Simulation summary

Crystal	Symmetry	Method	Lowest ω_opt(Γ) (< 0 if imaginary) [cm^-1]
monoclinic BaLaBS4	C2/m, #12	PET-MAD-S 1.6+D3(BJ) (machine-learned potential)	65.32
Al3GaN4	P3m1	r²SCAN	138.7